Simulation summary

r2SCAN+rVV10 run on GeSi2Se6 (space group P-4n2, No. 118) finished: magnetic moment = 0.00 μB per atom
DFT (r2SCAN) run on Ni2CuC2 (space group P-3m1, No. 164) (remark: the magnetic order is undecided) finished: magnetic moment = 0.00 μB per atom
DFT (r2SCAN) run on NaGaCr4S8 (space group F-43m, No. 216) finished: magnetic moment = 0.00 μB per atom
DFT (r2SCAN) run on LuMoO3 (space group P-1, No. 2) finished: magnetic moment = 0.00 μB per atom
r2SCAN+rVV10 run on ThTe2 (thorium ditelluride) (space group P4/n, No. 85) finished: magnetic moment = 0.00 μB per atom
r2SCAN+U run on Au2RuMoO6 (space group P-1, No. 2) finished: magnetic moment = 0.00 μB per atom
SCAN run on MgSiO3 (magnesium metasilicate) (space group Fddd, No. 70) finished: magnetic moment = 0.00 μB per atom
r2SCAN+rVV10 run on Cu2Fe2WS5 (space group Cmcm, No. 63) finished: magnetic moment = 0.00 μB per atom